Task: estimate the HISS result for nitrogen vacancy near the Si3N4/GaN(1-100) interface (0.5 Å into the GaN from interface 2, at a site bonded to 3 Ga + 1 Si, Fermi level at the VBM of GaN, against N2 molecules) (remark: one site in one model; includes a wider rearrangement of the stack; not converged with the cell's size; not checked against measurements).
Answer: ΔHf (q = +3) -1.47 eV and ΔHf (q = +2) 0.74 eV

Q: What does r2SCAN+rVV10//rev-vdW-DF2 give for Al(hfac)(CH3) adsorbed on Al/Cu-terminated η2-CuAl(001) (axes b < c < a) (hfac: hexafluoroacetylacetonate) (remark: the same calculation in rev-vdW-DF2 missed its lab check)?
A: The formation energy (reference states: Al(s), CH4(g), H2O(g), HF(g), H2(g)) is 6.33 eV.

Task: estimate the HISS result for O interstitial close to the Si(001)/HfO2 interface (0.7 Å into the Si from interface 1, the upper (001) face of Si against HfO2, bonded to 2 Hf + 1 Si at charge 0, bonded to 3 Hf at charge -2, Fermi level at the VBM of Si, against O2 molecules) (remark: one site in one model; includes a wider rearrangement of the stack; not converged with the cell's size; its depth differs with its charge; not checked against measurements).
Answer: ΔHf (q = -2) -0.60 eV

Q: What does RPBE//rev-vdW-DF2 give for NH2NH/Ir(111) with 1.2 EtCp nm⁻² preadsorbed (1.61 nm² cell) (remark: the same calculation in rev-vdW-DF2 missed its lab check on clean surfaces)?
A: The reaction energy of formation from gaseous NH3 and gaseous H2 is 1.78 eV.